Calculated properties

| formula | symmetry | system | theory | remark | result |
|---|---|---|---|---|---|
| Ge2Si4Ta2W | C222 | - | DFT-LDA | - | calculated electronic band gap 0.00 eV |
| Ba2SiO4 (dibarium silicate) | Fddd | - | HSE | - | calculated electronic band gap 5.59 eV |
| B2NP | P-4m2 | - | GGA-PBEsol | - | stiffness matrix element C33 504.8 GPa; stiffness matrix element C44 248.0 GPa; ν_VRH 0.146; HV (empirical estimate) 32.39 GPa; longitudinal wave speed cL in a polycrystal 12.69 km s⁻¹; transverse acoustic velocity vT in polycrystalline form 8.172 km s⁻¹ |
| Ir2PbSc | Fm-3m | - | SevenNet-l3i5 (machine-learned potential) | - | atomic volume 18.0 Å³ per atom |
| CaCdCu4O6 | Pmm2 | -1.5% biaxial strain in the (100) plane | HSE12s | - | D(E) averaged from about 0.4 eV below to about 0.4 eV above EF 0.207 states/eV per atom; E(ε) − E(0) 2.094 meV/atom; avg. in-plane stress (+ = tension) -1.907 GPa |
| HfTaB4 | Pmmm | - | optB88-vdW | doubtful: it includes the strain energy of another functional's geometry | formation enthalpy -0.84 eV per atom |
| Be4O3S | Amm2 | -1% biaxial strain in the (001) plane | r²SCAN+D3(BJ) | - | lowest ω_opt(Γ) (< 0 if imaginary) 141.2 cm-1; ⟨ε∞⟩ 3.683; zero-frequency electronic refractive index (directional average) 1.919 |
| AuGaO2 | R-3m | at 20 GPa | HSE | - | calculated electronic band gap 1.24 eV |
| NbW3 | Fm-3m | - | r²SCAN | without LO-TO splitting | highest phonon wavenumber at q = 0 (without LO–TO splitting) 248 cm-1 |
| Al3CuPd4 | P4/mmm | - | PET-MAD-S 1.6 (machine-learned potential) | - | bulk modulus B0 145 GPa |
| AgInMgTe3 | Cm | - | HSE03 | - | bulk modulus B0 38 GPa |
| CuGeIn | F-43m | - | GGA-PBEsol | - | D(E) averaged from about 0.2 eV below to about 0.2 eV above EF 0.266 states/eV per atom; mean Fermi velocity ⟨vF⟩ 9.210 10⁵ m/s; polycrystalline shear modulus in the Voigt-Reuss-Hill approximation 2.37 GPa; Hill-averaged Young's modulus 7.03 GPa; stiffness matrix element C11 72.72 GPa; stiffness matrix element C12 69.99 GPa |